First-principles data

compound, case, theory, remark, "reaction energy E_rxn, non-interacting separate adsorbates [eV]"
"elementary step Ir(1,3-cyclohexadiene)* + O* → Ir* + cyclo[CH(O)CHCH₂CH₂CHCH]* over Ir(100)", "chd: 1,3-cyclohexadiene", rev-vdW-DF2, this method puts whole depositions too far uphill, 0.33
the reaction Si2H6* → 2 SiH3* on Si-terminated NiSi2(111) precovered with 1.7 PF3 per nm², 1.15 nm² cell, RPBE//rev-vdW-DF2, not checked against measurements; an adsorbed state may be short-lived, -1.08
reaction Al(CH3CH(CH2)CH3)(Cp)* → Al(Cp)* + CH3CH(CH2)CH3* on Al/Cu-terminated η2-CuAl(001) (axes b < c < a), -, RPBE//rev-vdW-DF2, this method puts whole depositions too far uphill, -0.55
the reaction cyclo[C(CHCH)CHCHCHCH]* → cyclo[C(CHC)CHCHCHCH]* + H* on Al/Ru-terminated RuAl(110), -, RPBE//rev-vdW-DF2, not checked against measurements, -0.02
CH₃CH₂OH(ads) → CH₂CH₂OH(ads) + H(ads) on Mo(110) at an I precoverage of 5.3 nm⁻², surface cell area 1.12 nm², RPBE//rev-vdW-DF2, "not checked against measurements; the layer rearranges into a higher form than its reference, and a lower one may exist", 0.69
"cleavage of hydrogen from surface-bound CH₃C(CH)OH, with CH₃C(CH)O and H both staying adsorbed, on NiAl(100) terminated by aluminum", -, RPBE//rev-vdW-DF2, not checked against measurements, -1.52
reaction Hf(N(CH3)2)3(Cp)* → Hf(CH3NCH2)(N(CH3)2)2(Cp)* + H* on Hf/N-terminated HfN(100), -, rev-vdW-DF2, this method puts whole depositions too far uphill, -0.85
the reaction CH3CCHCCH2* → CH2CCHC* + CH3* on Co/Si-terminated CoSi2(110), -, r2SCAN+rVV10//rev-vdW-DF2, not checked against measurements, 0.88